We ran r²SCAN on the FeN36W18Zn17(20-1) surface (C2/m) (remark: perhaps lowered by a distortion) and found that its surface energy is 2.29 J/m2.

When the nickel arsenate(131) surface (Cmce) is calculated with r2SCAN+U+rVV10, the surface energy is 1.42 J/m2.